DFT results

(0001) surface of α-quartz (SiO<sub>2</sub>) with 9.7 geminal silanol groups per nm², C atom (bonded to 3 H and C; one of 3 alike) of intact adsorbed AlEt3, surface coverage 0.70 nm⁻²; r2SCAN+rVV10; d<sub>min</sub>(C–H) 1.09 Å; longest C–H bond 1.10 Å; length of the C–C bond 1.53 Å; height h above the top non-H atom of the adsorbate-free slab 2.2 Å
InGaZnO<sub>4</sub> quenched into the amorphous state at 270 K ps⁻¹, O atom (bonded to 2 In and 2 Zn at 1.90 to 2.23 Å), defect-free quenched configuration #7; r2SCAN with semicore states (remark: such values missed their lab check; a learned potential made the glass); ¹⁷O quadrupolar coupling constant C_Q 2.57 MHz
diamond cubic elemental silicon [Fd-3m, no. 227], Au–S defect pair (Au<sub>Si</sub>–S<sub>Si</sub>), net charge -1 e; DFT-r2SCAN (remark: such values missed their lab check; one k-point can split like atoms by about 0.3 eV; the frozen core may make Si's shifts 10 to 20% too large); mean Si 2p BE shift vs. defect-free bulk in the initial-state approximation (3 atoms 3.0 Å from the defect centre, lower-valued of 2 groups at this distance) -0.98 eV; average initial-state Si 2p core-level shift (CLS, binding-energy scale) from pristine bulk for 3 atoms in the shell 3.0 Å from the defect center, higher in value of the shell's 2 environments 0.78 eV; initial-state contribution to the Si 2p XPS binding-energy shift from the pristine crystal, averaged over 2 atoms 4.0 Å from the defect centre -0.06 eV; mean Si 2p BE shift vs. defect-free bulk in the initial-state approximation (3 atoms 4.9 Å from the defect centre, lower-valued of 2 groups at this distance) -0.48 eV; average initial-state Si 2p core-level shift (CLS, binding-energy scale) from pristine bulk for 3 atoms in the shell 4.9 Å from the defect center, higher in value of the shell's 2 environments -0.05 eV
amorphous HfO<sub>2</sub> film surface with an areal OH density of 6.7/nm², reaction Ti(NMe2)4 → Ti(NMe2)3* + NMe2* (Ti(NMe2)4 = tetrakis(dimethylamido)titanium), 1.19 nm² periodic slab model; ωB97M-V//r2SCAN+rVV10 (remark: r2SCAN+rVV10 missed its lab check on barriers; a lower path may exist; includes a rearrangement of the surface; one patch of a glass that a learned potential made); energy barrier with respect to the adsorbed state 1.00 eV
bcc Mo asymmetric Σ75 (3 -4 0)/(2 -11 10) GB, 52.2° misorientation, with interstitial O, site no. 3 of 142 in order of increasing energy from a machine-learning potential, 0.67 solutes per nm²; RPBE (remark: not checked against measurements); solute segregation energy with respect to the most stable solute site in bulk Mo (negative for attraction) -2.63 eV